AuRb3I2 (space group Immm) by DFT-HSE06 => formation energy -1.20 eV/atom
CuY3S6 (space group P-1) by DFT-r2SCAN => formation energy -1.78 eV/atom
ZnAgAu2Ti2Mg2 (space group P-4m2) by DFT-r2SCAN => formation energy -0.33 eV/atom
ZnAuHfMg (space group F-43m) by DFT (LDA) => formation energy -0.42 eV/atom
In2CaO4 (space group Fd-3m) by DFT-PBEsol => formation energy -2.06 eV/atom
SrLiP (space group P-6m2) by rSCAN => formation energy -1.06 eV/atom
Au2AgNa3C6 (space group C2/m) by DFT-PBEsol => formation energy 0.37 eV/atom
Al3Ga2In2Sb7 (space group R3m) by DFT-PBEsol => formation energy -0.09 eV/atom
GaInTi2 (space group P4/mmm) by rVV10 => formation energy -0.26 eV/atom
TaZrSi2Te2 (space group Imma) by SCAN+rVV10 => formation energy -0.59 eV/atom
Hg5CdS2Se4 (space group P1) by optB88-vdW (remark: doubtful: it includes the strain energy of another functional's geometry) => formation energy -0.22 eV/atom
Hg7S2Se2Te3 (space group R3m) by PBEsol+D3(BJ) (remark: doubtful: it includes the strain energy of another functional's geometry) => formation energy -0.08 eV/atom
SrLaTi2O6 (space group I-42m) by MACE-MPA-0 (machine-learned potential) => formation energy -3.36 eV/atom
ZrHf2N (space group Cmmm) by r²SCAN+rVV10 => formation energy -1.09 eV/atom
IrTiSi2 (space group Pmn21) by r²SCAN-L (remark: doubtful: it includes the strain energy of another functional's geometry) => formation energy -0.50 eV/atom
Zn2Sn2SSe2Te (space group Pmm2) by r²SCAN+SOC => formation energy -0.34 eV/atom
Cd2Al2Se3Te2 (space group P-3m1) by r²SCAN+D3(BJ) => formation energy -0.69 eV/atom
SiF3 (space group Fm-3m) by DFT-r2SCAN => formation energy -2.71 eV/atom
NiIrMoW (space group Pmmm) by DFT (LDA) => formation energy -0.15 eV/atom
Ga5In3Sb8 (space group R3m) by rev-vdW-DF2 (remark: doubtful: it includes the strain energy of another functional's geometry) => formation energy -0.08 eV/atom
Al2Ga2PSb3 (space group R3m) by PET-OMat-S (machine-learned potential) => formation energy -0.17 eV/atom
PtCaGeSi2 (space group I4mm) by DFT-PBEsol => formation energy -0.68 eV/atom
AgCu2Sr2 (space group Immm) by DFT-HSE06 (remark: doubtful: it includes the strain energy of another functional's geometry) => formation energy -0.08 eV/atom
Cu5Ge (space group Cmmm) by DFT-r2SCAN => formation energy 0.02 eV/atom
TiTe3 (space group P4/mmm) by DFT-HSE06 => formation energy -0.27 eV/atom
TiWHf2Si4 (space group Pmm2) by DFT-PBEsol => formation energy -0.40 eV/atom
LuKSe2 (space group P-3m1) by DFT-PBEsol => formation energy -1.68 eV/atom
MoZrS4 (space group Pmmn) by rVV10 => formation energy -1.13 eV/atom
GaAg8 (space group I4/mmm) by r²SCAN+rVV10 => formation energy 0.00 eV/atom
AlPt2Sr (space group R-3m) by DFT (LDA) => formation energy -0.89 eV/atom
GaRhTiMg (space group F-43m) by DFT (LDA) => formation energy -0.56 eV/atom
HgBa2O2Cl2 (space group C2/m) by DFT-r2SCAN => formation energy -2.33 eV/atom